Computed values

- (100)-oriented tantalum diarsenide surface in I4/mmm, 10.2 Å slab: optB88-vdW DOS near EF (about ±0.2 eV) 0.733 states/eV per atom
- Au2Ag8Zn, (001)-oriented film, about 12 Å thick, orientation given in the ordered crystal's axes, with magnesium in place of the outermost silver: GGA-PBEsol DOS near EF (about ±0.2 eV) 0.315 states/eV per atom
- (11-20)-oriented BaSrIrGa surface in R3m, 4.3 Å slab: r2SCAN+SOC (remark: doubtful) DOS near EF (about ±0.2 eV) 0.638 states/eV per atom
- (010)-oriented Ba2PtSi surface in Amm2, 5.0 Å slab: HSE06 DOS near EF (about ±0.2 eV) 0.572 states/eV per atom
- (001)-oriented Ti2NbIn surface in Cmcm, 7.1 Å slab: HSE12s DOS near EF (about ±0.2 eV) 0.995 states/eV per atom
- Pt5Al in Cmmm: LDA DOS near EF (about ±0.2 eV) 0.800 states/eV per atom
- SrPtZn in P-6m2, (11-20) surface, 4.3 Å film: r2SCAN+rVV10 (remark: doubtful) DOS near EF (about ±0.2 eV) 0.348 states/eV per atom
- (101)-oriented SmCo2Ge2 surface in I4/mmm, 3.7 Å slab: GGA-PBEsol DOS near EF (about ±0.2 eV) 2.716 states/eV per atom, degree of spin polarisation around EF 57.55 %, maximum site-projected spin moment 5.580 μ_B